Calculated properties

Calculations on the gas-phase abstraction Cu(iPr-amd) + O → Cu(CH3CH(CH3)NC(CH2)NCH(CH3)CH3) + OH (iPr-amd: N,N'-diisopropylacetamidinate) with transition-state theory with Eckart tunneling on ωB97M-V//ωB97X-D3(BJ) (remark: not checked against measurements; in ωB97M-V at 300 °C it's limited by collisions, so only an upper bound; overstated, as the saddle lies below the reactants; the pair may be trapped as a complex) yield a log10 of the fraction of collisions leading to reaction at 100 °C (high-pressure limit) of 0.0, a log10 of the fraction of collisions leading to reaction at 200 °C (high-pressure limit) of 0.0, a log10 of the fraction of collisions leading to reaction at 300 °C (high-pressure limit) of 0.0 and a log10 of the fraction of collisions leading to reaction at 400 °C (high-pressure limit) of 0.0. Calculations on the gas-phase reaction Rh(C2H5C5H4)(CO)2 + N2H4 → Rh(NH2NH)(CO)2 + C2H5C5H5 (EtCpH: 1-ethylcyclopentadiene) with transition-state theory with Eckart tunneling on ωB97M-V//ωB97X-D3(BJ) (remark: this method missed its lab check on rates) yield a log10 of the fraction of collisions leading to reaction at 100 °C (high-pressure limit) of -23.1, a log10 of the fraction of collisions leading to reaction at 200 °C (high-pressure limit) of -19.4, a log10 of the fraction of collisions leading to reaction at 300 °C (high-pressure limit) of -17.0 and a log10 of the fraction of collisions leading to reaction at 400 °C (high-pressure limit) of -15.2.